First-principles data

L10 NiFe, input structure: Cmmm, No. 65 by PW91 (remark: doubtful: it includes the strain energy of another functional's geometry) => energy relative to the P4mm structure -25.08 meV/atom
Zr2SSe3 in No. 156 by GFN1-xTB (tight binding) (remark: doubtful: it relaxed to a cell whose proportions differ from the given one's by over 8%) => elastic constant C33 68.45 GPa, elastic constant C44 4.09 GPa, Poisson's ratio (Hill average) 0.365
CoAuCu in No. 156 by PBE => density of states within about 0.2 eV of the Fermi level 0.921 states/eV per atom, largest spin moment on one atom 1.863 μB
Pb2SSe in No. 166, -1.5% (0001) biaxial strain by PET-MAD-S 1.6 (machine-learned potential) (remark: without LO-TO splitting) => highest zone-center phonon 191 cm⁻¹
KAgBr2 in P-3m1 by LDA => hole mass (harmonic mean over directions) 1.024 m_e
GeIn2S2Te2 in No. 160 by rev-vdW-DF2 => density of states within about 0.2 eV of the Fermi level 0.515 states/eV per atom
InGa3AlP5 in No. 44 by SevenNet-0 (machine-learned potential) => bulk modulus 72 GPa
MnRh2O4 in Fd-3m by PBEsol => volume 11.1 Å³ per atom